HSE06 (relaxed in HSE06) predicts that hydrogen interstitial (H_i) in low-density amorphous InGaZnO₄, density 5.24 g/cc (mean over sites) (remark: a learned potential made the glass; not checked against measurements; in r2SCAN it would probably ionise first at some sites; a larger cell would probably lower r2SCAN's barrier at some sites) has a lowest saddle-point energy relative to the metal-bound H state for a single hop to a hydroxyl, q = -1 of 1.16 eV. HSE gives V_OH defect (one H inside an O vacancy) in a-In-Ga-Zn-O with In:Ga:Zn = 3:1:2 (mean over sites) (remark: a learned potential made the glass; not checked against measurements; in r2SCAN it would probably ionise first at some sites) a lowest saddle-point energy relative to the metal-bound H state for a single hop to a hydroxyl, q = +1 of 1.26 eV and a lowest elementary-step migration energy of metal-bound H to another metal, charge +1 of 1.55 eV.